| formula | symmetry | case | functional | remark | result |
|---|---|---|---|---|---|
| intermetallic Pd<sub>5</sub>Ni<sub>7</sub> | - | thin (100)-oriented layer, about 12 Å thick ({10-12} on the underlying hexagonal axes), with Ge for the outermost Pd | HSE06 | doubtful | E<sub>vac</sub> − E<sub>F</sub> 4.3 eV |
| hafnium ruthenium silicide (HfRu<sub>2</sub>Si<sub>2</sub>) | I4/mmm | - | PET-OMAD-S (machine-learned potential) | - | elastic tensor component C<sub>44</sub> 65.08 GPa; Poisson's ratio (Voigt–Reuss–Hill average) 0.333; longitudinal sound velocity v<sub>l</sub> (polycrystalline) 5.511 km/s; transverse wave speed c<sub>T</sub> in a polycrystalline solid 2.755 km/s; θ<sub>D</sub> from elastic constants 372.1 K |
| Te2As2Se | R-3m | sheet, 1 layer | r2SCAN+D3(BJ) | - | formation energy from the elements 0.0 eV/atom |
| intermetallic RhPd<sub>4</sub> | R-3m | neutral interstitial N atom (N<sub>i</sub>), 35-atom cell | PBEsol | - | electronic density of states near the Fermi level (within about 0.4 eV) 1.593 states/eV per atom |